Calculated properties

1. K2PbHgF8 (P2/m): r²SCAN shifted to the HSE06 gap RI at 589 nm (40° from the c axis) 1.50, n (E ∥ b, λ = 589 nm) 1.56, real part of the refractive index at 589 nm with the electric field 47° off the a axis 1.59
2. ScCoIrSi2 (I-4m2): r²SCAN absorption cross section per unit volume of a small sphere in water from 400 to 700 nm 17 μm²/μm³, absorption cross section per unit volume of a small sphere in water from 700 to 1350 nm 5.4 μm²/μm³
3. Fe2Pd5Pt5 (C2/m, monoclinic): r²SCAN second-order elastic constant C46 -0.5 GPa
4. BaYbAgS3 (C2/m, monoclinic): HSE06 largest sphere-integrated Yb moment magnitude 0.96 μ_B
5. ScNb2Mn9 (C2/m, monoclinic): r²SCAN second-order elastic constant C44 58.7 GPa, second-order elastic constant C55 71.8 GPa, second-order elastic constant C66 78.6 GPa, second-order elastic constant C15 -1.9 GPa, second-order elastic constant C25 -4.5 GPa, second-order elastic constant C35 -8.1 GPa
6. LaSc4Te6 (Cmcm, orthorhombic): r²SCAN+rVV10 main component V_zz of the EFG tensor at La 11.1 ×10²¹ V/m², η_Q(La) 0.86, modulus of the lanthanum nuclear quadrupole coupling e²Qq/h 55.1 MHz, highest La NQR frequency 10.9 MHz
7. Cs2Ac2NpS6 (C2/m, monoclinic): r²SCAN+rVV10 electron effective mass for density of states calculations 8.0 m0, effective density of states at the conduction band edge at 300 K 5.7e+20 cm⁻³, E(next same-spin CB) − E(lowest CB) 0.00 eV, exchange splitting between the conduction band minima of the two spin channels 0.62 eV, effective hole mass 5.8 m0, valence band DOS mass 6.6 m0
8. Zr2Co2Ag (P4/mbm, tetragonal): r²SCAN unscreened Drude plasma frequency ħω_p 2.92 eV, lowest principal unscreened plasma frequency 2.75 eV, lowest bulk plasmon energy 13.69 eV, fraction of incident sunlight absorbed by an opaque specimen 43 %, visible transmittance T_vis at a film thickness of 10 nm 19 %, energy width ΔE of the hyperbolic window 0.00 eV
9. CoNi (P-6m2, hexagonal): r²SCAN modulus of the nickel nuclear quadrupole coupling e²Qq/h 3.19 MHz, highest Ni NQR frequency 1.60 MHz
10. Y2IrSi (Amm2, orthorhombic): r²SCAN absorption cross section per unit volume of a small sphere in water from 400 to 700 nm 19 μm²/μm³, absorption cross section per unit volume of a small sphere in water from 700 to 1350 nm 4.7 μm²/μm³
11. CeAlGeO (P4/nmm): r²SCAN net spin moment 0.24 μ_B/atom
12. BaAu6Al (R-3m, rhombohedral): r²SCAN B_0 87 GPa
13. Rh2CuIn (P4/mmm, tetragonal): r²SCAN formation energy from the elements -0.19 eV atom⁻¹
14. HoTc2 (P6_3/mmc, hexagonal): r²SCAN formation energy from the elements -0.23 eV atom⁻¹
15. antiperovskite Fe3NiN: r²SCAN second-order elastic constant C11 310 GPa, second-order elastic constant C12 152 GPa, second-order elastic constant C44 43.2 GPa
16. Na2AuH5 (I4mm, tetragonal): r²SCAN E(VB) − E(VB−1) 2.78 eV
17. BiIn2SnTe4 (P2/m, monoclinic): r²SCAN+rVV10 absorption cross section per unit volume of a small sphere in water from 400 to 700 nm 10 μm²/μm³, absorption cross section per unit volume of a small sphere in water from 700 to 1350 nm 2.8 μm²/μm³
18. C3H7N3O5 (C2/c, monoclinic): HSE06 calculated direct gap E_g^dir 6.72 eV, calculated band gap with SOC 6.71 eV
19. cubic perovskite praseodymium orthoaluminate: r²SCAN 5d orbital population per Pr atom (occupied states) 1.2, occupied Pr 5d band centre relative to the VBM -2.92 eV, 3p orbital population per Al atom (occupied states) 0.6, occupied Al 3p band centre relative to the VBM -4.27 eV, 2p orbital population per O atom (occupied states) 5.1, occupied O 2p band centre relative to the VBM -2.50 eV
20. MgSiF6·6H2O (P2_1/c, monoclinic): r²SCAN+rVV10 electron effective mass m_e* at 9° to [101] 0.56 m0, electron effective mass at 23° from the a axis 0.58 m0, electron m* (∥ b) 0.59 m0
21. Sc7Au2Se2 (Imm2, orthorhombic): r²SCAN net spin moment with SOC 1.83 μB per formula unit
22. NiSbP (P2_1/c, monoclinic): r²SCAN worst-axis ρ_0λ 24.4 ×10⁻¹⁶ Ω m²
23. Au4InSnBi2 (Imma, orthorhombic): r²SCAN unscreened Drude plasma frequency ħω_p 7.39 eV, lowest principal unscreened plasma frequency 7.18 eV, lowest bulk plasmon energy 9.79 eV, LSPR quality factor −ε′/ε″ (λ = 633 nm) 1.3, fraction of incident sunlight absorbed by an opaque specimen 16 %, visible transmittance T_vis at a film thickness of 10 nm 16 %
24. HfNbMo (Amm2, orthorhombic): r²SCAN unscreened Drude plasma frequency ħω_p 3.94 eV, lowest principal unscreened plasma frequency 2.35 eV, lowest bulk plasmon energy 20.91 eV, LSPR quality factor −ε′/ε″ (λ = 633 nm) 0.12, fraction of incident sunlight absorbed by an opaque specimen 35 %, visible transmittance T_vis at a film thickness of 10 nm 14 %
25. C13H11CuNO4 (Cc, monoclinic): r²SCAN+rVV10 mean atomic volume 9.2 Å³/atom
26. SrEuNiO2Br2 (I4mm, tetragonal): HSE06 largest sphere-integrated Eu moment magnitude 6.79 μ_B, largest sphere-integrated Ni moment magnitude 1.64 μ_B
27. Mg2Pt5Sb (Pbam, orthorhombic): r²SCAN interband contribution to ε_2 at 3 eV 12, interband contribution to ε_2 at 5 eV 6.6
28. Sr4HfZr3O12 (P-1, triclinic): r²SCAN E(VB) − E(VB−1) 0.00 eV
29. Ba2CaTeO6 (Fm-3m, cubic): GW (G₀W₀@r²SCAN) calculated direct gap E_g^dir 5.99 eV, quasiparticle weight at the valence band maximum 0.78, quasi-particle pole strength at the conduction band bottom 0.83, calculated band gap with SOC 5.99 eV, calculated direct band gap with SOC 5.99 eV
30. Mg3Pd3AgZn2 (P-62m, hexagonal): r²SCAN modulus of the palladium nuclear quadrupole coupling e²Qq/h 97.7 MHz, highest Pd NQR frequency 28.5 MHz, main component V_zz of the EFG tensor at Ag 2.59 ×10²¹ V/m², η_Q(Ag) 0.00, main component V_zz of the EFG tensor at Zn 1.91 ×10²¹ V/m², η_Q(Zn) 0.00
31. HfVI6 (P-31m, trigonal): HSE06 largest sphere-integrated V moment magnitude 2.60 μ_B
32. RbVBrCl4 (C2/m, monoclinic): r²SCAN+U+rVV10 avg. spin mag. moment per V (own + induced) 1 μ_B